diffusion of the N self-interstitial along the Σ5 (310)[001] symmetric tilt grain boundary in rock-salt TiN was studied in PBEsol (remark: not checked against measurements), where its segregation energy from the same defect in bulk TiN (negative if bound) equals -3.73 eV.